Calculated properties

Calculations on t-HfO₂ (ε_biaxial = -2%, strain plane (001)) with DFT-r2SCAN yield a computed maximum gap around the Fermi energy of 5.124 eV and a computed HOMO-LUMO gap of 5.124 eV. Experimentally, unstrained HfO2 (monoclinic, P21/c) has a band gap of 6.0 eV (approximate).